Computed values

When the F interstitial in molybdenum disilicide (MoSi₂) (I4/mmm) (alternative low-energy configuration, F coordinated to 1 Si and 2 Mo, 1.07 Å from the closest Si site of the defect-free lattice) is calculated with r²SCAN, the vibrational energy ħω of F in the fixed host (lowest of three modes) is 45 meV, the vibrational energy ħω of F in the fixed host (middle of three modes) is 60 meV and the vibrational energy ħω of F in the fixed host (highest of three modes) is 60 meV.